Mg2(BO3)F (Pnma), Li_Mg defect, direct coordinates 0.13 0.25 0.57, Wyckoff symbol 4c
functional: r2SCAN with HSE06 band edges
remark: further charges may be stable
acceptor level (0/−) above E_v: 2.04 eV
acceptor level (0/−) below E_c: 4.50 eV

Ba5V5O14 (C2/m)
functional: r2SCAN+U
J_s: 0.23 T

2H-SnS2 (P-3m1), (0001) surface, ending in S over Sn, from the bulk band edges
functional: r2SCAN+rVV10
EA: 5.23 eV
experiment: SnS2 (P-3m1): electron affinity 4.24 eV

silver tetrachloroaurate (AgAuCl4) (C2/c), (100) facet, Cl termination above Cl and AgAu
functional: r2SCAN+rVV10
cleavage energy: 16.1 meV/Å^2
tensile surface stress τ averaged over in-plane directions: 0.0 N/m

RbNaS (P4/nmm), vanadium-for-Na substitution
functional: r2SCAN+rVV10 with HSE06 band edges
remark: further charges may be stable
number of unpaired electrons (q = +2): 2
number of unpaired electrons (q = +1): 3
number of unpaired electrons (q = 0): 4

C6H4Ag2N2O5 (P21/c), V_H defect, at (0.16, 0.51, 0.37) on a 4e lattice site
functional: r2SCAN+rVV10 with HSE06 band edges
donor level (+/0) above E_v: 0.57 eV
donor level (+/0) below E_c: 2.32 eV
acceptor level (0/−) above E_v: 1.57 eV
acceptor level (0/−) below E_c: 1.32 eV

HgCd3Te4 (I-42m), (110) surface, ending in Cd2Te2 over HgCdTe2, from the bulk band edges
functional: r2SCAN+rVV10
EA: 4.62 eV

CdZnSe2 (P3m1), Se on Cd's site
functional: r2SCAN+rVV10 with HSE06 band edges
remark: further charges may be stable
0–0 transition energy for electron capture starting from charge state +1: 1.22 eV
lattice relaxation energy for electron capture by the +1 charge state: 0.49 eV
mean phonon energy ħω for electron capture at q = +1: 21 meV
S (Huang–Rhys, lower bound) for e⁻ capture at q = +1: 23.2
classical barrier height E_b for radiationless electron capture at defect charge +1: 0.28 eV
luminescence band maximum for radiative capture of an electron by the defect with charge +1: 0.74 eV